Computed values

low-density a-InGaZnO4 (ρ = 5.24 g/cm³), O atom (bonded to 2 In and 1 Ga; 2.76 Å from the defect) at an O vacancy (charge 0; the missing O was bonded to 1 In, 1 Ga and 1 Zn; nearest metals Zn at 1.7 Å, In at 1.7 Å, Ga at 2.8 Å, In at 3.1 Å and Ga at 3.3 Å) | HSE06 on r2SCAN geometries (remark: such values missed their lab check; a learned potential made the glass) | ¹⁷O quadrupolar coupling constant C_Q 4.89 MHz